Calculations on the reaction O-AlEt2* + H2O + H2O → O-AlEt(OH)* + C2H6 + H2O (co-reactant's ligand exchange; following O-H* + AlEt3 → O-AlEt2* + C2H6; the grafted Al is bonded to one O and one OH of the surface) on alpha-cristobalite SiO₂ (101) surface, single silanol coverage 4.9 /nm² (1.63 nm² cell) with r²SCAN+rVV10 yield a bond distance of the new Al-O bond in the product state of 1.74 Å. With DFT-r2SCAN, we obtain for a nitrogen–silicon defect pair (N_{O}–Si_{Ga}) in InGaZnO₄ (P2/m) (Ga and Zn ordered in rows, charge 0, C1 symmetry, local vibrational mode: the 4th highest of 4) (remark: its lab check passed, but had no case like this) a change in harmonic wavenumber when the defect's silicon-28 atom is replaced by silicon-30 of -7.8 1/cm, a change in harmonic vibrational frequency on ¹⁵N labelling of the ¹⁴N atom of the defect of -1.1 1/cm and a harmonic isotopic shift on replacing ¹⁶O with ¹⁸O at a site 1.68 Å from the defect's Si of -22.3 1/cm. With DFT-r2SCAN, we obtain for a vacancy on the nitrogen sublattice (V_{N}) in beta-Si₃N₄ (on the N site with 3 Si neighbours at a mean 1.74 Å, net spin 1 μB at charge 0 and 0 μB at charge -1, in a metastable form at charge 0) (remark: such values missed their lab check) a full width at half maximum of the emission band at 0 K for electron capture at charge 0 of 0.60 eV and an emission FWHM at 0 K for hole capture in charge state -1 of 0.59 eV. With RPBE//r²SCAN+rVV10, we obtain for the reaction C2H5* → H* + C2H4(g) (β-hydride elimination; the group's β H atom goes to a surface P atom that is bonded to its site) at the two atoms of one dimer (Ga-C2H5 and bare P) on otherwise clean GaP(001) with the (2×4) mixed-dimer reconstruction (2.36 nm² cell) (remark: not checked against measurements) a reaction energy including product desorption of 0.70 eV, a ΔE_r to the adsorbed product state, prior to desorption of 0.80 eV and a desorption energy of the volatile product of -0.10 eV.